First-principles data

formula	space group	system	experiment	functional	result
Ag1 Al1 Cu1 In1 Se4	#82	-	-	PBEsol	shear modulus (Hill average) 19.95 GPa; Young's modulus (Hill average) 54.16 GPa; elastic constant C11 79.72 GPa; elastic constant C12 56.38 GPa; elastic constant C13 54.58 GPa; elastic constant C33 79.39 GPa
PbCl2-type CdF2	-	at the lattice parameters of CaF2	unstrained CdF2 (Fm-3m): shear modulus 33 GPa, Debye temperature 328 K; unstrained CdF2 (fluorite, Fm-3m): Poisson's ratio 0.36 (295 K, Hill average of single-crystal constants, ultrasonic pulse), longitudinal speed of sound 4.829 km/s (295 K, Hill average of single-crystal constants, ultrasonic pulse), transverse speed of sound 2.274 km/s (295 K, Hill average of single-crystal constants, ultrasonic pulse)	r2SCAN	shear modulus (Hill average) 26.48 GPa; Young's modulus (Hill average) 71.94 GPa; Poisson's ratio (Hill average) 0.359; longitudinal speed of sound in a polycrystal 4.218 km/s; transverse speed of sound in a polycrystal 1.980 km/s; elastic Debye temperature 287.3 K
Ir2 Ni1 Pb2 Si1 Ti3	#38	-	-	SevenNet-l3i5 (machine-learned potential)	shear modulus (Hill average) 21.73 GPa; Young's modulus (Hill average) 61.10 GPa; Poisson's ratio (Hill average) 0.406; longitudinal speed of sound in a polycrystal 3.560 km/s; transverse speed of sound in a polycrystal 1.417 km/s; elastic Debye temperature 183.9 K
Ge1 O4 Ti1	#82	at the lattice parameters of SiGeO4	-	vdW-DF2	shear modulus (Hill average) 5.71 GPa; Young's modulus (Hill average) 16.00 GPa; elastic constant C11 41.24 GPa; elastic constant C12 11.60 GPa; elastic constant C13 27.96 GPa
BaAu2HfS4	I222	-	-	PET-OMAD-S (machine-learned potential)	shear modulus (Hill average) 10.07 GPa; Young's modulus (Hill average) 27.68 GPa; Poisson's ratio (Hill average) 0.374; longitudinal speed of sound in a polycrystal 2.662 km/s; transverse speed of sound in a polycrystal 1.194 km/s; elastic Debye temperature 137.8 K
Ba1 H3 In3 Ra2 Si3	#146	-	-	PET-MAD-S 1.6 (machine-learned potential)	shear modulus (Hill average) 26.54 GPa; Young's modulus (Hill average) 65.92 GPa; elastic constant C11 91.24 GPa; elastic constant C12 25.90 GPa; elastic constant C13 25.66 GPa; elastic constant C33 56.23 GPa
Pd4 Sc1 Sr2 Y1 Zn4	#12	-	-	PET-OMat-S (machine-learned potential)	shear modulus (Hill average) 20.07 GPa; Young's modulus (Hill average) 53.92 GPa; Poisson's ratio (Hill average) 0.343; longitudinal speed of sound in a polycrystal 3.656 km/s; transverse speed of sound in a polycrystal 1.786 km/s; elastic Debye temperature 213.5 K
Pb1 Sc4 Te3	#221	-	-	MACE-MPA-0 (machine-learned potential)	shear modulus (Hill average) 33.39 GPa; Young's modulus (Hill average) 84.08 GPa; elastic constant C11 138.2 GPa; elastic constant C12 18.19 GPa; elastic constant C44 22.07 GPa; Poisson's ratio (Hill average) 0.259
ordered TiW0.5Mo0.5Cr	#12	-	-	MACE-MPA-0 (machine-learned potential)	shear modulus (Hill average) 64.81 GPa; Young's modulus (Hill average) 176.0 GPa; Poisson's ratio (Hill average) 0.358; longitudinal speed of sound in a polycrystal 5.812 km/s; transverse speed of sound in a polycrystal 2.733 km/s; elastic Debye temperature 368.9 K
C6 Nb3 Ti2 W1	#164	-	-	PET-OMAD-S (machine-learned potential)	shear modulus (Hill average) 144.3 GPa; Young's modulus (Hill average) 367.5 GPa; elastic constant C11 453.3 GPa; elastic constant C12 157.6 GPa; elastic constant C13 197.1 GPa; elastic constant C33 420.0 GPa
Hf5MoRu4	P4/mmm	-	-	SevenNet-l3i5 (machine-learned potential)	shear modulus (Hill average) 36.39 GPa; Young's modulus (Hill average) 102.7 GPa; elastic constant C11 261.4 GPa; elastic constant C12 165.2 GPa; elastic constant C13 159.9 GPa; elastic constant C33 250.8 GPa
Al1 O1	#92	-	-	MACE-MPA-0+D3(BJ) (machine-learned potential)	shear modulus (Hill average) 37.43 GPa; Young's modulus (Hill average) 100.4 GPa; elastic constant C11 114.8 GPa; elastic constant C12 86.88 GPa; elastic constant C13 92.99 GPa; elastic constant C33 217.8 GPa